Calculated properties

r2SCAN gives Cd at the Zn position (site 2 of 3) in HgZn<sub>3</sub>Se<sub>2</sub>Te<sub>2</sub> in #160 (1 in 12) a unit-cell edge length a of 4.262 Å, a c-axis length of 42.13 Å, a mean distance between the dopant and its 4 nearest neighbours of 2.713 Å and a relative change in mean atomic volume of 1.428 %.
r2SCAN predicts that InAlPAs in P1 has a unit-cell edge length a of 4.087 Å, a b of 7.076 Å and a c-axis length of 7.084 Å.
PBEsol gives Mg<sub>2</sub>CdHgTe<sub>4</sub> (11-20) in #156 (11.4 Å film) a surface energy σ of 0.3 J/m^2.
SevenNet-l3i5 (machine-learned potential) predicts that neutral Zn on the As site in Pt<sub>5</sub>ZnAs in #123 (28-atom cell, from the pure elements) has an E<sub>f</sub> of 0.5 eV.
PBEsol predicts that CrMn<sub>2</sub>Ga in #123 (remark: doubtful) has an aggregate compressional wave velocity V<sub>P</sub> of 6.505 km s⁻¹, a shear sound speed (polycrystalline) of 3.396 km s⁻¹ and an elastic-constant Debye temperature T<sub>D</sub> of 503.1 K.
LDA gives Si at the P position in InGa<sub>2</sub>AlP<sub>4</sub> in #82 (1 in 16) a computed largest eigenvalue gap in the neighborhood of the Fermi level of 1.124 eV and a computed energy gap between occupied and unoccupied states of 0.000 eV.
r2SCAN gives the (010) surface of MgV2Se4 in C2/m (6.8 Å film) a VBM depth below vacuum of 5.2 eV.
PBEsol gives Ti<sub>6</sub>Ga<sub>2</sub>C (111) in #225 (9.4 Å film) a surface energy σ of 2.0 J/m^2.
r²SCAN+SOC gives a neutral Ti monovacancy (next to 6 N) in Ti<sub>4</sub>NbCN<sub>4</sub> in #139 (50-atom cell) an electronic density of states near the Fermi level (within about 0.4 eV) of 0.363 states/eV per atom.
HSE12s predicts that Pb substituting for Bi in PtBiSe in P213 (1 in 8) has an electronic density of states near the Fermi level (within about 0.4 eV) of 0.360 states/eV per atom.
HSE06 predicts that Ga at the Si position in Ge<sub>3</sub>SiC<sub>4</sub> in #6 (1 in 4) has a substitutional energy of -0.1 eV.
rev-vdW-DF2 gives Ge<sub>4</sub>SeS<sub>3</sub> in #8 a GeS–GeSe mixing energy (P3m1 endmembers as reference) of 3.763 meV/atom.
HISS predicts that LaNiAu<sub>2</sub> (001) in #63 (15.0 Å film) has a computed band gap of 0.0 eV.
HSE06 predicts that tetragonal AgGaS<sub>2</sub> has a computed largest eigenvalue gap in the neighborhood of the Fermi level of 2.272 eV and a computed energy gap between occupied and unoccupied states of 2.272 eV. Measurements on AgGaS2 (I-42d) find a band gap of 2.73 eV (direct).
r²SCAN+SOC predicts that Zr<sub>3</sub>Ti<sub>2</sub>Pt<sub>3</sub> in #193 has an electronic density of states near the Fermi level (within about 0.4 eV) of 0.861 states/eV per atom.
PBEsol gives Si at the Cu position (site 1 of 2) in kesterite-type Cu<sub>2</sub>ZnSnSe<sub>4</sub> (1 in 8) a computed energy gap between occupied and unoccupied states of 0.000 eV.
HSE06 predicts that a (10-10)-cut slab of Nb<sub>4</sub>V<sub>2</sub>C<sub>3</sub> (about 9 Å thick ({11-20} on the underlying hexagonal axes)) has a computed band gap of 0.0 eV.
PET-OMat-S (machine-learned potential) gives CoPd5 in Cmmm a V/N of 15 A^3/atom.
PBEsol predicts that a neutral Ti vacancy (next to 1 Al, 8 Ru and 5 Ti) in Ti5Ru8Al3 in P2/m (32-atom cell) has an electronic density of states near the Fermi level (within about 0.4 eV) of 0.664 states/eV per atom.
LDA gives the (010) surface of Pt6Cu5Al in Cmmm (5.9 Å film) a workfunction of 5.4 eV.
SevenNet-l3i5 (machine-learned potential) predicts that La<sub>3</sub>Pd<sub>3</sub>Ge in #44 has an E<sub>form</sub> of -0.9 eV/atom.
PBEsol gives Mn substituting for Co (next to 4 Co and 4 Ir) in IrCo2Ga in F-43m (25% Mn) an electronic density of states near the Fermi level (within about 0.4 eV) of 0.827 states/eV per atom, a spin polarisation in the vicinity of the Fermi level of -17.36 %, a net spin magnetic moment per cell of 7.762 Bohr magnetons and a largest on-site spin moment of 3.080 Bohr magnetons.
LDA predicts that the (010) surface of Rb2AuCuTe2 in C2/m (8.1 Å film) has a VBM depth below vacuum of 3.4 eV.
HSE06 predicts that Ge at the Mn position (5-fold site) in Mn<sub>3</sub>N<sub>2</sub> in #123 (1 in 24) has a net spin magnetic moment per cell of 3.741 Bohr magnetons and a largest on-site spin moment of 4.034 Bohr magnetons.